| crystal | symmetry | case | functional | remark | ΔEf [eV] |
|---|---|---|---|---|---|
| Zr2VS4Te2 | Cm | neutral Li interstitial, 27-atom cell, from the pure elements | SevenNet-l3i5 (machine-learned potential) | doubtful: it includes the strain energy of another functional's geometry | -2.15 |
| Hf₂Nb₂VC₅ | #166 | neutral carbon vacancy (Vac_C) (next to 6 Hf), 40-atom cell, from the pure elements | r²SCAN | - | 2.08 |
| Sr₂AgZn | #123 | neutral silver vacancy (VAg), 32-atom cell, from the pure elements | MACE-MPA-0 (machine-learned potential) | - | 0.72 |
| Ga4NPAs2 | P-4m2 | neutral N interstitial, 32-atom cell, from the pure elements | HSE | - | 0.39 |
| MnCr2TeO8 | Cmmm | neutral O vacancy (next to 2 Cr and 1 Te), 24-atom cell, from the pure elements | HSE | not the ground state; doubtful: it includes the strain energy of another functional's geometry | 3.03 |
| Cd₄Zn₄S₅Te₃ | #156 | neutral tellurium vacancy (VTe) (next to 4 Zn), 48-atom cell, from the pure elements | GGA-PBEsol | - | 3.03 |
| Ti3CuAl2 | P2/m | neutral Al-on-Cu antisite, 24-atom cell, from the pure elements | HSE | doubtful: it includes the strain energy of another functional's geometry | -0.99 |
| SrCaAg₂ | #51 | neutral silver vacancy (VAg) (next to 2 Ag, 6 Ca and 1 Sr), 32-atom cell, from the pure elements | MACE-MPA-0 (machine-learned potential) | - | 0.83 |